Calculated properties

cubic Al in Fm-3m, cleavage along a (111) plane doped with Mo at Al sites, Mo areal density 3.63 nm⁻², i.e. 1 per 4 in-plane primitive cells, uncharged cell, interlayer spacing 2.30 Å at the cut by r2SCAN => rigid-body separation energy E_sep at a crack opening of 0.25 Å 0.183 J m-2, rigid-body separation energy E_sep at a crack opening of 0.45 Å 0.482 J m-2, rigid-body separation energy E_sep at a crack opening of 0.51 Å 0.580 J m-2, rigid-body separation energy E_sep at a crack opening of 0.65 Å 0.806 J m-2, rigid-body separation energy E_sep at a crack opening of 0.9 Å 1.165 J m-2, rigid-body separation energy E_sep at a crack opening of 1.4 Å 1.659 J m-2
cubic Si in Fd-3m, cleavage along a (111) plane doped with Pb at Si sites, Pb areal density 1.95 nm⁻², i.e. 1 per 4 in-plane primitive cells, uncharged cell, interlayer spacing 2.36 Å at the cut by r2SCAN => rigid-body separation energy E_sep at a crack opening of 2.2 Å 2.850 J m-2, energy per unit area to pull the two halves far apart without relaxation 2.988 J m-2
Cu in Fm-3m, cleavage through a sheet of Zr on Cu sites in the (111) plane, 4.52 Zr per nm² or 1 per 4 primitive cells of the plane, neutral cell, cut between atomic planes 2.06 Å apart by r2SCAN => rigid-body separation energy E_sep at a crack opening of 0.25 Å 0.238 J m-2, rigid-body separation energy E_sep at a crack opening of 0.45 Å 0.602 J m-2, rigid-body separation energy E_sep at a crack opening of 0.51 Å 0.720 J m-2, rigid-body separation energy E_sep at a crack opening of 0.65 Å 0.991 J m-2, rigid-body separation energy E_sep at a crack opening of 0.9 Å 1.436 J m-2, rigid-body separation energy E_sep at a crack opening of 1.4 Å 2.081 J m-2
hexagonal Ru in P63/mmc, cleavage along a (0001) plane doped with Si at Ru sites, Si areal density 3.95 nm⁻², i.e. 1 per 4 in-plane primitive cells, uncharged cell, interlayer spacing 2.13 Å at the cut by r2SCAN => rigid-body separation energy E_sep at a crack opening of 0.25 Å 0.455 J m-2, rigid-body separation energy E_sep at a crack opening of 0.45 Å 1.146 J m-2, rigid-body separation energy E_sep at a crack opening of 0.65 Å 1.864 J m-2, rigid-body separation energy E_sep at a crack opening of 0.9 Å 2.675 J m-2, rigid-body separation energy E_sep at a crack opening of 1.4 Å 3.860 J m-2, rigid-body separation energy E_sep at a crack opening of 2.2 Å 4.763 J m-2
AlN in P63mc, cleavage on the (11-20) plane, wurtzite structure, cut between atomic planes 1.55 Å apart, with Al and N outermost on both sides by r2SCAN => rigid-body separation energy E_sep at a crack opening of 0.15 Å 0.225 J m-2, rigid-body separation energy E_sep at a crack opening of 0.3 Å 0.749 J m-2, rigid-body separation energy E_sep at a crack opening of 0.45 Å 1.405 J m-2, rigid-body separation energy E_sep at a crack opening of 0.51 Å 1.680 J m-2, rigid-body separation energy E_sep at a crack opening of 0.6 Å 2.090 J m-2, rigid-body separation energy E_sep at a crack opening of 0.8 Å 2.950 J m-2
Co in P63/mmc, cleavage through a sheet of Sn on Co sites in the (0001) plane, 4.78 Sn per nm² or 1 per 4 primitive cells of the plane, neutral cell, cut between atomic planes 1.98 Å apart by PBEsol => rigid-body separation energy E_sep at a crack opening of 2.2 Å 3.845 J m-2, energy per unit area to pull the two halves far apart without relaxation 4.105 J m-2